half-Heusler HfNiSn by r2SCAN with HSE06 band edges => p-type pinning level above the valence band edge -0.64 eV, EC − EF at the n-type dopability limit -1.01 eV
Sc4C3 (I-43d, cubic) by r2SCAN with HSE06 band edges => p-type pinning level above the valence band edge -0.53 eV, EC − EF at the n-type dopability limit -0.29 eV
defect chalcopyrite HgAl2Se4 by r2SCAN with HSE06 band edges => p-type pinning level above the valence band edge 0.81 eV, EC − EF at the n-type dopability limit 0.11 eV
MgTeO4 (P2/c, monoclinic) by r2SCAN with HSE06 band edges => p-type pinning level above the valence band edge 1.35 eV, EC − EF at the n-type dopability limit -0.57 eV
Cu3POSe3 (Cm) by r2SCAN with HSE06 band edges => p-type pinning level above the valence band edge -0.75 eV, EC − EF at the n-type dopability limit 1.18 eV
LuBiO3 (Pnma, orthorhombic) by r2SCAN with HSE06 band edges => p-type pinning level above the valence band edge 0.65 eV
MgB4 (Pnma, orthorhombic) by r2SCAN with HSE06 band edges => p-type pinning level above the valence band edge -1.95 eV, EC − EF at the n-type dopability limit 0.12 eV
lithiowodginite (LiTa3O8) by r2SCAN with HSE06 band edges => p-type pinning level above the valence band edge 2.22 eV, EC − EF at the n-type dopability limit 0.08 eV
Bi2O2Se (C2/c, monoclinic) by r2SCAN+rVV10 with HSE06 band edges => p-type pinning level above the valence band edge 0.62 eV
SrLaSbTe (R3m, rhombohedral) by r2SCAN+rVV10 with HSE06 band edges => p-type pinning level above the valence band edge 0.23 eV, EC − EF at the n-type dopability limit -0.20 eV
BaZnP2O7 (P-1, triclinic) by r2SCAN with HSE06 band edges (remark: only lower bounds) => p-type pinning level above the valence band edge 1.16 eV
ZrCuSiAs-type LaZnAsO by r2SCAN with HSE06 band edges => p-type pinning level above the valence band edge -0.87 eV, EC − EF at the n-type dopability limit 0.20 eV
dolomite-type MgSn(BO3)2 by r2SCAN with HSE06 band edges => p-type pinning level above the valence band edge 1.74 eV, EC − EF at the n-type dopability limit 1.00 eV
As2Se3 (C2/m, monoclinic) by r2SCAN+rVV10 with HSE06 band edges => p-type pinning level above the valence band edge -0.17 eV, EC − EF at the n-type dopability limit 0.29 eV
Zn3SeS2 (Cc) by r2SCAN with HSE06 band edges => p-type pinning level above the valence band edge -0.32 eV, EC − EF at the n-type dopability limit 0.03 eV
LiZn(CO3)(OH) (Pmn21, orthorhombic) by r2SCAN with HSE06 band edges (remark: only lower bounds) => p-type pinning level above the valence band edge 1.74 eV, EC − EF at the n-type dopability limit 2.10 eV
zuktamrurite (FeP2) by r2SCAN with HSE06 band edges => p-type pinning level above the valence band edge 0.01 eV, EC − EF at the n-type dopability limit -0.86 eV
InGa2Te3 (C2/m, monoclinic) by r2SCAN+rVV10 with HSE06 band edges => p-type pinning level above the valence band edge -0.47 eV, EC − EF at the n-type dopability limit 0.02 eV
ErBi2O4Cl (P4/mmm, tetragonal) by r2SCAN with HSE06 band edges => p-type pinning level above the valence band edge 0.85 eV, EC − EF at the n-type dopability limit -0.73 eV
orthorhombic SrBi2Ta2O9 (Cmc21, orthorhombic) by r2SCAN with HSE06 band edges => p-type pinning level above the valence band edge 1.39 eV, EC − EF at the n-type dopability limit 0.64 eV
ZnSnF6 (R-3) by r2SCAN with HSE06 band edges (remark: only lower bounds) => p-type pinning level above the valence band edge 0.45 eV
Ca3Ga2P4 (C2/c, monoclinic) by r2SCAN with HSE06 band edges => p-type pinning level above the valence band edge -0.34 eV, EC − EF at the n-type dopability limit 0.34 eV
Sr2GeO4 (Pna21, orthorhombic) by r2SCAN with HSE06 band edges => p-type pinning level above the valence band edge 1.35 eV
ordered Mg0.5Zn0.5Se0.5S0.5 (P3m1, trigonal) by r2SCAN with HSE06 band edges => p-type pinning level above the valence band edge 0.12 eV, EC − EF at the n-type dopability limit -0.27 eV
La2Ta3O8S2 (Pnnm, orthorhombic) by r2SCAN with HSE06 band edges (remark: only lower bounds) => p-type pinning level above the valence band edge 0.26 eV, EC − EF at the n-type dopability limit 0.14 eV
double perovskite Ca3TeO6 by r2SCAN with HSE06 band edges => p-type pinning level above the valence band edge 1.00 eV, EC − EF at the n-type dopability limit 1.45 eV
AgIn2SbTe2 (Cmc21, orthorhombic) by r2SCAN+rVV10 with HSE06 band edges => p-type pinning level above the valence band edge 0.24 eV, EC − EF at the n-type dopability limit 0.06 eV
Cu2MgSiTeSe3 (Cm, monoclinic) by r2SCAN with HSE06 band edges => p-type pinning level above the valence band edge -0.14 eV, EC − EF at the n-type dopability limit 1.19 eV
Ba3Sn2P4 (P21/c, monoclinic) by r2SCAN+rVV10 with HSE06 band edges => p-type pinning level above the valence band edge -0.17 eV, EC − EF at the n-type dopability limit -0.36 eV
wolframite-type ScTaO4 by r2SCAN with HSE06 band edges => p-type pinning level above the valence band edge 2.07 eV, EC − EF at the n-type dopability limit 0.71 eV
GaGeO3 (P-31m, trigonal) by r2SCAN with HSE06 band edges => p-type pinning level above the valence band edge 2.20 eV
Ga2TeSe4 (I4/m, tetragonal) by r2SCAN+rVV10 with HSE06 band edges => p-type pinning level above the valence band edge 0.33 eV, EC − EF at the n-type dopability limit 0.92 eV